At the r²SCAN level, a neutral P-on-Sb antisite (site 2 of 5) in In5AlPSb5 [P1] (36-atom cell) shows a theoretical gap between filled and empty levels of 0.035 eV. According to HSE, a substitutional Zr impurity at the Hf site in vanadium hafnium tantalum carbide (VHf2TaC4) [R-3m] (site fraction 1/8) has a substitution energy of 0.08 eV. At the rMS-RPBEl level, a substitutional La impurity at the Y site (14-fold site) in Y-Ru-Pt compound Y4RuPt3 [P4/mmm] (site fraction 1/16) shows a density of states within about 0.4 eV of the Fermi level of 0.431 states/eV per atom. According to GGA-PBEsol, hafnium iridium boride (HfIr3B4) [P-3] has a density of states within about 0.4 eV of the Fermi level of 0.266 states/eV per atom. According to GGA-PBEsol, a substitutional Si impurity at the Ga site in ordered In0.5Ga0.25Al0.25As [I-42m] (site fraction 1/5) (remark: doubtful) has a substitution energy of 1.05 eV. According to GGA-PBEsol, a substitutional Pb impurity at the Ga site in Ga-Al compound GaAl5 [P-3m1] (site fraction 1/4) has a substitution energy of 1.21 eV. At the HSE06+D3(BJ) level, a neutral Te vacancy (site 2 of 2) in ordered GaTe0.25Se0.375S0.375 [P1] (32-atom host supercell, chemical potentials taken from the elemental phases) (remark: doubtful: it includes the strain energy of another functional's geometry) shows a formation energy of 2.22 eV. At the HISS level, ordered In0.5Al0.5As0.5Sb0.5(100) [Pmmn] (7.5 Å thin film) (remark: doubtful) shows a work function of 4.33 eV. At the GGA-PBEsol level, the (0001) surface of Co2AuSn4 [R-3m] (9.0 Å film) shows a surface energy of 0.97 J/m2. At the GGA-PBEsol level, tantalum copper nitride (Ta8CuN9) [R3m] (far configuration) shows a density of states within about 0.4 eV of the Fermi level of 0.274 states/eV per atom and an interaction energy of the pair (negative for attraction) of 0.013 eV. According to r²SCAN, a substitutional In impurity at the Ge site in strontium copper gallium germanide (Sr2Cu3Ga4Ge) [P-4m2] (site fraction 1/4) has a substitution energy of -0.03 eV. According to PBEsol+DMFT, a substitutional Ag impurity at the Ni site (site 3 of 5) in Sr-La-Ni compound SrLaNi10 [Pmmm] (site fraction 1/20) has a largest lasting moment of a d shell in the paramagnet of 0.282 μB and a largest instantaneous moment of a d shell of 1.020 μB. At the r²SCAN level, a neutral Mo vacancy in Mo-Zn-Al compound Mo2Zn9Al3 [P-3m1] (calculated in a cell of 42 atoms) shows a mean outward shift of the defect site's first shell of neighbours of -0.055 Å and a largest shift of a host atom of 0.088 Å. According to GGA-PBEsol, Ru3WNi2Cu2Al8 [Fmmm] has a density of states within about 0.4 eV of the Fermi level of 0.519 states/eV per atom, a shear modulus (Hill average) of 63.35 GPa, a Young's modulus (Hill average) of 169.7 GPa, a highest zone-centre vibration of the computed cell of 374.0 cm⁻¹, a Poisson's ratio (Hill average) of 0.339 and a longitudinal speed of sound in a polycrystal of 5.887 km/s. According to HISS, Y4N2S2Se(010) [C2/m] (3.8 Å thin film) has an ionization energy of 6.44 eV. At the BEEF-vdW level, Sn [P43212] shows a median energy of the optical transitions of 1.445 eV.